Simulation summary

bulk SiGe (F-43m) in which 3.7% of the germanium sites are occupied by boron (impurity density 8.7×10²⁰ cm⁻³), ordered alloy, periodic dopants in charge state q = 0, undoped lattice parameters from r2SCAN, w/o SOC; r2SCAN (remark: not checked against measurements); ratio of free-hole concentration to dopant concentration 1
amorphous In-Ga-Zn-O (In:Ga:Zn = 5:1:6), Zn atom (neighbours O at 1.93, 1.96, 2.16 and 2.30 Å; H at 1.65 Å; nearest metal Zn at 2.95 Å; 1.65 Å from the defect) at an O vacancy holding two H (charge +2; as one H on metal and a hydroxyl; the missing O was bonded to 1 In and 3 Zn; nearest metals Zn at 1.8 Å, In at 2.0 Å, Zn at 2.4 Å, Zn at 2.4 Å and In at 3.6 Å); r2SCAN ΔSCF (remark: not checked against measurements; a learned potential made the glass; includes a lasting rearrangement of the glass; without the cell's charged background, about 0.2 eV higher per unit of positive charge); Zn 2p core-level binding energy shift relative to the Zn average in the defect-free film 0.11 eV